Simulation summary

wurtzite indium mononitride, Zn$_\text{In}$, charge -1, defect conc. 1E20 cm-3, w/o free-carrier scattering; r²SCAN + T-matrix and Boltzmann transport (remark: this method missed its lab check on dopants that give free carriers; the defect's scattering is probably a little low); lattice thermal conductivity perpendicular to the c axis at room temperature: 85.6 W/(m·K); phonon thermal conductivity parallel to the c-axis at room temperature: 90.6 W/(m·K)
CH$_2$C(O)CHO* + O* → CH$_2$C(O)CO* + OH* on Cu(111); rev-vdW-DF2 (remark: not checked against measurements); Δ$_r$E for separately adsorbed species: -0.04 eV